Simulation summary

[PBEsol] Fe4Pt3Pd (Pmmm): energy of formation = -0.16 eV per atom
[r²SCAN] Ba₃Lu₂S₆ (I4/mmm): mean electron mass = 0.91 electron masses
[rSCAN] NiCoSi₄ (R3̄m): density of states within about 0.4 eV of the Fermi level = 0.181 states/eV per atom
[PBEsol] TiFe₂In (P4/mmm): density of states within about 0.2 eV of the Fermi level = 0.932 states/eV per atom, mean Fermi velocity = 1.681 10⁵ m/s, spin polarisation near the Fermi level = -76.28 %, largest spin moment on one atom = 0.770 μB, magnetocrystalline anisotropy (positive for an easy axis) = -0.024 meV/atom, magnetocrystalline anisotropy per volume (positive for an easy axis) = -0.279 MJ/m³
[r²SCAN] ScNiO₃ (R3̄c): net moment = 0.20 μB per atom
[vdW-DF2] PdSiSe3 (C2/m), +1% uniaxial strain along [100]: theoretical smallest direct gap = 1.220 eV
[r²SCAN] ScMnGe (P4/nmm): Poisson's ratio (Hill average) = 0.203, longitudinal speed of sound in a polycrystal = 5.852 km/s, transverse speed of sound in a polycrystal = 3.573 km/s, elastic Debye temperature = 449.4 K
[r²SCAN] Co6ZrSi4 (P-6m2): density of states within about 0.4 eV of the Fermi level = 0.594 states/eV per atom
[r²SCAN] MnPd₇ (R3̄m): density of states within about 0.4 eV of the Fermi level = 1.121 states/eV per atom, spin polarisation near the Fermi level = -12.35 %, largest spin moment on one atom = 4.381 μB
[PBEsol] neptunium hexaboride (NpB₆) (P4/mmm): energy of formation = -0.21 eV per atom
[HSE06] TaGe (P213): theoretical band gap = 0.00 eV
[HSE06] CsRbMgH4 (Cmcm): theoretical band gap = 4.07 eV
[GLLB-SC] SrCu₂SiS₄ (P4̄2c), external pressure of 6 GPa: mean electron mass = 0.31 electron masses
[r²SCAN] SrCuTeF (P4/nmm): volume = 20.7 Å³ per atom
[EAM (force field)] Co₂PtNi (P4/mmm), -0.8% biaxial strain parallel to (001): volume = 11.7 Å³ per atom
[r²SCAN] ordered LaGe₀.₂₅Si₀.₇₅ (Pmm2): lattice constant a = 4.025 Å, lattice constant b = 4.610 Å, lattice constant c = 11.29 Å, density = 5.644 g/cm³, mean distance to the nearest neighbour = 2.861 Å, shortest distance from La to its first shell of neighbours = 3.157 Å